Calculated properties

Compound	Space group	Case	Functional	Metastable transition level above valence band (+1/0) [eV]	Metastable transition level above valence band (-2/-3) [eV]	Metastable transition level above valence band (-3/-4) [eV]
polar orthorhombic HfO2	Pca21, orthorhombic	Sr_Hf-Sr_Hf	r²SCAN	-0.35	0.88	0.88